## freestanding (110)-oriented tetragonal Hf₀.₅Zr₀.₅O₂ (P42/nmc) thin film with a thickness of 6 cation layers, indexed on a 3.6 × 3.6 × 5.2 Å cell, Hf and Zr in alternate planes, at +1.5% biaxial strain, bare, held to its symmetry
LDA on r²SCAN+rVV10 geometries results
remark: not checked against measurements
parent-crystal energy at the film's strain, referenced to the bulk monoclinic P21/c phase at zero strain: 133.1 meV per cation

## single Si-for-Ni substitution 1.6 Å deep in the Ni/Si-terminated NiSi(010) slab, axis convention b < a < c
BEEF-vdW on rescaled rev-vdW-DF2 geometries results
remark: the same calculation in rev-vdW-DF2 missed its lab check on pure metals; metastable, as a structure with a displaced host atom lies lower
Si_Ni defect formation energy (μ_Si from solid Si, μ_Ni from ferromagnetic bulk Ni): 1.81 eV
energy change on moving the impurity to this site from an equivalent site 5.0 Å below the surface: -0.67 eV

## Si [Fd3̄m], interstitial magnesium atom at a 30° Shockley partial dislocation, Burgers vector 1/6⟨112⟩, line along ⟨110⟩, glide plane (111), core structure: glide set, with its core atoms paired along the line, one defect per 15.4 Å of line
HSE06 on r²SCAN geometries results
remark: the same calculation in r2SCAN missed its lab check
segregation energy to the dislocation with EF at VBM + 0.16 eV, sign chosen so that positive means attraction: 0.94 eV
segregation energy to the dislocation with EF at VBM + 1.11 eV, sign chosen so that positive means attraction: 1.57 eV

## elementary step Rh(CH₂CHCH₂)(CO)₂* + O* → Rh(CH₂CHCH₂)(CO)* + CO₂* on Rh(211)
rev-vdW-DF2 results
remark: the saddle is only one stage's, and another may be higher; DFT didn't follow the whole path
length of the breaking Rh-C bond in the transition state: 2.02 Å
d(C–O) at the transition state for the incipient bond: 1.79 Å
magnitude of the imaginary vibrational wavenumber at the saddle point, slab kept rigid: 372 cm⁻¹
q_Bader(ads) at the TS: -0.86 e
ΔE_ZPE‡ for the forward reaction: -0.02 eV

## amorphous Ga-Zn mixed oxide with a molar Ga-to-Zn ratio of 1:5, Zn atom (bonded to 4 O; 3.49 Å from the defect) at an O vacancy holding one H (charge +1; as H on metal; the missing O was bonded to 2 Ga and 1 Zn; nearest metals Ga at 1.7 Å, Zn at 1.8 Å, Ga at 3.0 Å, Zn at 3.5 Å and Zn at 3.5 Å)
DFT-r2SCAN results
remark: not checked against measurements; a learned potential made the glass; includes a lasting rearrangement of the glass; without the cell's charged background, about 0.2 eV higher per unit of positive charge; with the core hole its sign may differ
initial-state zinc 1s core-electron binding energy minus its mean value in the film without defects: -0.26 eV
defect-induced initial-state shift in the Zn 1s binding energy of the same atom: 0.00 eV

## Ge–Si bond oxidation by H₂O₂ in aqueous solution for the Ge(OSiH₃)₃-SiH₃ cluster model of SiGe beneath its native oxide, reactants plus 3 explicit H2O, etchant conc. 1 M, multistep oxidative route
ωB97M-V/SMD//B3LYP-D4 results
remark: this method missed its lab check; the change with temperature is unreliable; ωB97M-V's barriers for Ge and SiGe are far above those from measured etch rates
Gibbs free energy barrier at 80 °C (largest rise from the reactants or any preceding minimum): 89.7 kJ mol⁻¹
log10 of the pseudo-first-order Eyring rate constant per bond in s⁻¹ at 80 °C and 1 mol/L etchant: -0.4

## OH-terminated amorphous HfO₂ (6.7 OH nm⁻²), reaction O-H* + RuO4 → O-RuO3(OH)*, in-plane cell area 1.19 nm²
HSE06-D3(BJ)//r²SCAN+rVV10 results
remark: r2SCAN+rVV10 missed its lab check on barriers; a structure isn't fully relaxed; one patch of a glass that a learned potential made
activation barrier relative to the adsorbed state: 1.54 eV

## Si–O bond-breaking reaction in the etching of SiO₂ by aqueous HF₂⁻ with NH₄⁺, modeled by the SiF₃-OSiH₃ cluster, microsolvated by 3 additional H2O, c(preassociated etchant) = 1 mol/L, competing associative path, not the lowest path found
ωB97M-V/C-PCM//B3LYP-D4 results
remark: this method missed its lab check
Gibbs free energy barrier at 25 °C (largest rise from the reactants or any preceding minimum): 29.3 kJ mol⁻¹

## hcp Ru(0001) / P63/mmc Al3Ir(11-20) junction, stack given from the bottom upwards, 17:2 matched surface cells, coherency strain up to 2.5%, azimuthal misorientation 9° between successive crystals' close-packed rows
PBEsol + Landauer transport results
remark: the same calculation in r2SCAN missed its lab check on sharp joins of pure metals; an idealized interface
specific resistance (resistance × area): 4.93 fΩ m²
mean reflection coefficient for electrons arriving from the bottom Ru layer: 91.8 %
R̄ (incident from the upper Al₃Ir): 41.5 %
area-normalized Landauer conductance: 0.1354 ×10¹⁵ S/m²

## (325̄3) twin boundary in WC-type TaN
DFT-r2SCAN results
remark: a lower structure may exist
r_void,max (void center to nearest nucleus): 2.10 Å

## the gas-phase dissociative ionization e⁻ + TaHF4 → TaF4 + H⁺ + 2 e⁻
CCSD(T)//ωB97X-D3(BJ) results
remark: not checked against measurements
thermochemical onset at 0 K: 16.53 eV

## amorphous Al₂O₃ with a surface OH density of 7.2 nm⁻², surface Al atom (bonded to 5 O, and to P of the adsorbate; 2.0 Å below the adsorbate-free surface's top heavy atom) beside intact adsorbed PH3, 0.90 nm⁻² coverage
HSE06 ΔSCF on r²SCAN+rVV10 geometries results
remark: its lab check passed, but had no case like this; one small patch, and a learned potential made the glass; the surface is metastable, as it has a lower form; its calibration, in a metal, may not carry over
Al 2p3/2 core-level binding energy (CLBE, from the surface's pre-adsorption vacuum level, aligned to one measured peak): 79.82 eV

## one B atom on free-standing monolayer h-BN with a divacancy
RPBE-D3(0) on r²SCAN+rVV10 geometries results
remark: r2SCAN+rVV10 missed the one such barrier measured; only between two bound sites, not for getting free; leaving the opening costs more; changing places with one of the sheet's atoms may be far easier; partly strain, at r2SCAN+rVV10's lattice constant
barrier to cross the sheet from the site where it first adsorbs: 0.00 eV

## 4H-SiC [P63mc], Pt on C's site, 4H polytype, quasi-cubic (k) C site, neutral, 1e20 defects/cm³
HSE06 (partly with r²SCAN force constants) + T-matrix and Boltzmann transport results
remark: the same calculation in r2SCAN missed its lab check; from a small supercell, whose images affect the defect strongly
mean rate of pure mass-difference scattering of phonons by defects at 2 THz: 5.1 ns⁻¹
mean rate of pure mass-difference scattering of phonons by defects at 3 THz: 68 ns⁻¹
mean rate of pure mass-difference scattering of phonons by defects at 4 THz: 830 ns⁻¹
mean rate of pure mass-difference scattering of phonons by defects at 6 THz: 140 ns⁻¹
mean rate of pure mass-difference scattering of phonons by defects at 8 THz: 63 ns⁻¹
mean rate of pure mass-difference scattering of phonons by defects at 12 THz: 80 ns⁻¹

## rutile SnO₂ [P4₂/mnm], mercury-on-tin substitution (HgSn), charge -2, atom: Sn with 6 O at 1.98 to 2.09 Å, 3.2 Å from the defect
r²SCAN ΔSCF results
remark: such values missed their lab check, which had only other elements
change in tin 3d binding energy from its perfect-crystal value: -1.06 eV
Sn 3d initial-state CLS vs. defect-free bulk: -1.06 eV
final-state contribution to the Sn 3d core-level shift relative to the perfect crystal: 0.00 eV

## hydroxylated α-cristobalite SiO₂(101) (single silanols, 4.9 OH/nm²), Hf atom (in C9H17HfN2O3; bonded to 2 N and 5 C, and to O of the surface) of the adsorbed product of the step O-Hf(C5H5)(NMe2)2* + O3 → O-Hf(C5H5)(NMe2)(NMeCH2-OOOH)* (earlier: HfCp(NMe2)3 binds at O-H and loses NMe2 as HNMe2), 0.61 nm⁻² coverage
r²SCAN on r²SCAN+rVV10 geometries results
remark: the product may have lower forms
Bader effective charge of hafnium in the ground state: 2.37 e
Hf Bader charge (core-hole state, incl. hole charge): 2.35 e
Bader electrons gained by the adsorbate upon core-hole creation (overestimates the charge transfer): 0.21